Crystal, Space group, Functional, Calculated minimum direct energy gap less the fundamental gap with the dielectric-dependent range-separated hybrid DD-RSH-CAM [eV]
RbNaBr2, R-3m, DD-RSH-CAM with spin-orbit coupling, 0.00
1T-HfS2, -, DD-RSH-CAM with spin-orbit coupling, 0.93